Computed values

compound & system & functional & remark & E_kin,⊥(OH) at t = 59.66 fs [eV] & E_kin,⊥(OH) at t = 71.66 fs [eV] & E_kin,⊥(OH) at t = 83.66 fs [eV] \\
\hline
amorphous HfO2 surface with 6.7 OH per square nanometre & recoil ejection of OH from the surface, single 8.147 eV recoil event, entire OH fragment knocked perpendicularly away from the surface, initially held by 2 O–Hf bonds with its O atom 1.41 Å lower than the highest atom, lateral cell area 1.19 nm², 0 K & r²SCAN molecular dynamics & a learned potential made the glass & 1.51 & 1.41 & 1.30 \\